When the (001) facet of orthorhombic Ga6PdRu5 in Immm (19.1 Å film) is calculated with r2SCAN, the DOS within ~0.2 eV of EF is 0.672 states/eV per atom.
We ran PBEsol on the (11-20) facet of hexagonal MoN3Ta2 in P-6m2 (8.7 Å film) and found that its DOS within ~0.2 eV of EF is 0.393 states/eV per atom.
When the (100) facet of tetragonal Bi2PdY in P4/nmm (6.9 Å film) is calculated with BLYP (remark: doubtful), the DOS within ~0.2 eV of EF is 0.694 states/eV per atom.
When BaSr4Ca in P4/mmm is calculated with PBEsol, the DOS within ~0.2 eV of EF is 1.216 states/eV per atom, the GH is 6.22 GPa, the Young's modulus (Voigt–Reuss–Hill average) is 15.98 GPa, the elastic stiffness coefficient c11 is 13.97 GPa, the elastic stiffness coefficient c12 is 11.71 GPa and the elastic stiffness coefficient c13 is 10.90 GPa.
When tetragonal Al4Ni3Pt in I4/mmm is calculated with HISS, the DOS within ~0.2 eV of EF is 0.284 states/eV per atom.
When the (001) surface of Zr2BN in Cmcm (9.5 Å film) is calculated with PBEsol, the DOS within ~0.2 eV of EF is 0.432 states/eV per atom.
We ran PBEsol on the (11-20) surface of Hf3NbN4 in R-3m (6.3 Å film) and found that its DOS within ~0.2 eV of EF is 0.519 states/eV per atom.
We ran r2SCAN on the (100) facet of tetragonal As2Pd7Zr in I4/mmm (4.0 Å film) (remark: doubtful) and found that its DOS within ~0.2 eV of EF is 0.513 states/eV per atom.
When the (010) surface of Ti4Fe2As3 in Amm2 (16.6 Å film) is calculated with PBEsol, the DOS within ~0.2 eV of EF is 0.855 states/eV per atom, the spin polarization around the Fermi energy is -22.40 % and the largest local magnetic moment (spin contribution) is 2.342 μB.
We ran HISS on tetragonal GaRu4Sc5 in P4/mmm and found that its DOS within ~0.2 eV of EF is 0.439 states/eV per atom.
We ran r2SCAN on the (10-10) facet of hexagonal Al2Ir in P-62m (12.3 Å film) and found that its DOS within ~0.2 eV of EF is 0.320 states/eV per atom.
We ran HSE06 on a thin (110)-oriented layer of Cu5Mg (about 10 Å thick ({311} on the underlying cubic axes), with Ag for the outermost Cu) and found that its DOS within ~0.2 eV of EF is 0.265 states/eV per atom.
We ran vdW-DF-cx on tetragonal FeTa5 in P4/mmm and found that its DOS within ~0.2 eV of EF is 0.824 states/eV per atom, its spin polarization around the Fermi energy is 5.40 % and its largest local magnetic moment (spin contribution) is 0.761 μB.
When the (001) facet of tetragonal AuZr in P4/nmm (12.6 Å film) is calculated with PBEsol, the DOS within ~0.2 eV of EF is 0.754 states/eV per atom.
We ran r2SCAN on the (010) surface of Ag5Sn in Cmmm (12.1 Å film) and found that its DOS within ~0.2 eV of EF is 0.380 states/eV per atom.
When the (101) facet of tetragonal RhV in P4/mmm (4.3 Å film) is calculated with HSE06 (remark: doubtful: the cells may differ in a second way, such as a distortion that only some of them made, so their differences needn't come from the stated change), the DOS within ~0.2 eV of EF is 1.066 states/eV per atom.